organosilicate glass (SiCOH) with CH2 as a quarter of its bridges (modelled as Si32C16O48H32), reaction Si-C + NH3 → Si-NH2 + H-C of one molecule with one Si-C bond, at one 1.87 Å bond picked as typical, with the attacked Si bonded to 2 O and 2 C, and the leaving C to 2 H and 2 Si at angles of 108°, 108° and 120° to the bond
functional: r2SCAN+rVV10
remark: the glass is a bond-switching model
ZPE correction to the energy of the unreacted molecule next to the bond (relative to the free gas and bare glass): 0.08 eV
zero-point energy correction to the transition-state energy relative to the free gas and the empty glass: -0.03 eV
ΔZPE of reaction (vs. free molecule + bare glass): 0.10 eV

dissociation of adsorbed Ti(C2H5)(CH3)Cl2 into Ti(C2H4)(CH3)Cl2* and H* on Al-terminated Al3Ti(110)
functional: optB88-vdW//rev-vdW-DF2
remark: the same calculation in rev-vdW-DF2 missed its lab check; further bonds break past the saddle
activation barrier relative to the adsorbed reactant: 1.07 eV

wolfram (Im-3m, cubic), impurity-diffusion jump of one iron atom into a neighboring tungsten vacancy, d = 2.74 Å, Δ(x, y, z) = (0.5, 0.5, 0.5) in fractional coordinates
functional: r2SCAN + a wind-force scattering model
remark: this method missed its lab check; its sign is often wrong in transition metals
K (= Z*w·ρ, j ∥ jump direction, negative along the electron flow): -82 μΩ·cm

shorted metal-ferroelectric-metal structure of Pca2_1 Hf0.5Zr0.5O2(111) with Ru(0001) as top and bottom electrodes, 6 cation planes thick, ordered alloy, hcp Ru strained to fit the film, abrupt single-domain model, polarization counted from cubic fluorite, with 1/4 O removed for each outermost cation at its top interface, polarized away from the top interface, planes counted from the interface that the polarization points away from
functional: r2SCAN+rVV10
remark: not checked against measurements
average cation charge from Bader analysis in cation layer 1: 2.50 e
average cation charge from Bader analysis in cation layer 2: 2.67 e
average cation charge from Bader analysis in cation layer 3: 2.67 e
average cation charge from Bader analysis in cation layer 4: 2.67 e
average cation charge from Bader analysis in cation layer 5: 2.67 e
average cation charge from Bader analysis in cation layer 6: 2.51 e